{"formula": "rhombohedral Rb2Mg(TeO3)2", "sg": "R-3m", "xc": "r2SCAN+rVV10", "volume [Å3/atom]": 17.3}
{"formula": "Eu2(BO3)Cl", "sg": "P-3m1", "xc": "DFT-PBE", "volume [Å3/atom]": 17.2}
{"formula": "tetragonal Li2MgSiSe4", "sg": "P-42c", "xc": "r2SCAN+rVV10", "volume [Å3/atom]": 23.2}
{"formula": "rhombohedral Li5Zr6As8", "sg": "R-3m", "xc": "DFT (r2SCAN)", "volume [Å3/atom]": 18.3}